B2 ScAl [Pm$\bar{3}$m], (110) face, 21.3 Å slab by PBEsol → mean nearest-neighbour distance 2.889 Å, slab thickness d between the centres of the outermost atoms 19.30 Å, minimum interatomic distance 2.858 Å
tetragonal BaO$_2$ [I4/mmm], (001) face, 6.9 Å slab by PBE → mean nearest-neighbour distance 1.901 Å, slab thickness d between the centres of the outermost atoms 4.979 Å, minimum interatomic distance 1.511 Å
LaAu [Cmcm], (010) face, 5.7 Å slab by PBEsol → mean nearest-neighbour distance 3.034 Å, slab thickness d between the centres of the outermost atoms 3.059 Å, minimum interatomic distance 2.958 Å
SrNi$_2$As$_2$ [I4/mmm], (101) face, 3.9 Å slab by PBE → mean nearest-neighbour distance 2.436 Å, slab thickness d between the centres of the outermost atoms 2.905 Å, minimum interatomic distance 2.298 Å
Li$_4$SrN$_2$ [I4$_1$/amd], (110) face, 6.7 Å slab by PBEsol → mean nearest-neighbour distance 1.975 Å, slab thickness d between the centres of the outermost atoms 5.588 Å, minimum interatomic distance 1.819 Å
AgPbSn [Fmmm], (110) face, 7.4 Å slab by PBEsol → mean nearest-neighbour distance 2.908 Å, slab thickness d between the centres of the outermost atoms 5.976 Å, minimum interatomic distance 2.841 Å
ordered WS$_{1.25}$Se$_{0.75}$ [Cm], isolated sheet, 1-layer slab by PBE+D3(BJ) → mean nearest-neighbour distance 2.440 Å, vertical height h between the lowest and highest atoms 3.308 Å, lattice parameter a 5.548 Å, b-axis lattice constant 6.406 Å
wurtzite ZnS [P63mc], (10-10) surface, 10.0 Å film by PBE → mean nearest-neighbour distance 2.297 Å, slab thickness d between the centres of the outermost atoms 8.114 Å, minimum interatomic distance 2.225 Å
TaNbRu2 [P4/mmm], (110) surface, 4.3 Å film by r2SCAN → mean nearest-neighbour distance 2.617 Å, slab thickness d between the centres of the outermost atoms 2.177 Å, minimum interatomic distance 2.606 Å
Pt$_2$Si$_3$ [P6$_3$/mmc], (0001) face, 6.1 Å slab by PBE → mean nearest-neighbour distance 2.423 Å, slab thickness d between the centres of the outermost atoms 4.038 Å, minimum interatomic distance 2.364 Å
AgCs2F6Ga [Fm-3m, No. 225], (110) face, 12.7 Å thick film by PBE → mean nearest-neighbour distance 2.216 Å, slab thickness d between the centres of the outermost atoms 11.95 Å, minimum interatomic distance 1.862 Å
ilmenite NiTiO3 [R-3], (0001) surface, 9.2 Å film by PBE → mean nearest-neighbour distance 1.873 Å, slab thickness d between the centres of the outermost atoms 7.832 Å, minimum interatomic distance 1.835 Å
ZrNi$_4$As$_2$ [P4$_2$/mnm], (001) face, 3.7 Å slab by PBEsol → mean nearest-neighbour distance 2.370 Å, slab thickness d between the centres of the outermost atoms 2.535 Å, minimum interatomic distance 2.329 Å
epsilon-FeSi-type NiSi, (001) face, 6.7 Å slab by PBEsol → mean nearest-neighbour distance 2.299 Å, slab thickness d between the centres of the outermost atoms 5.305 Å, minimum interatomic distance 2.267 Å
ScTlS$_2$ [P6$_3$/mmc], (11$\bar{2}$0) face, 7.6 Å slab by PBE → mean nearest-neighbour distance 2.615 Å, slab thickness d between the centres of the outermost atoms 6.699 Å, minimum interatomic distance 2.421 Å
NbW$_2$Si$_6$ [C2/m], (001) face, 9.0 Å slab by PBE → mean nearest-neighbour distance 2.537 Å, slab thickness d between the centres of the outermost atoms 8.141 Å, minimum interatomic distance 2.451 Å